| formula | space group | case | functional | remark | result |
|---|---|---|---|---|---|
| HfMoSe4 | - | two-dimensional structure, cell parameters taken from VMoSe4 | DFT-PBE | - | ⟨dNN⟩ 2.568 Å; thickness t measured between outermost atomic centres 3.608 Å; average Hf-site bond length (6 nearest neighbors) 2.636 Å |
| BaB6 | Pm-3m | - | DFT-PBE | - | min. optical phonon freq. at Γ (imag. as negative) 184.1 cm-1 |
| hcp rhodium | P63/mmc | uniaxial strain ∥ [11-20]: +1.6% | DFT-PBE | without LO-TO splitting | top zone-centre optical mode 238 cm-1 |
| LuBi2FeO6 | R-3 | pressure: 20 GPa | hybrid DFT (HSE06) | - | theoretical bandgap 0.00 eV |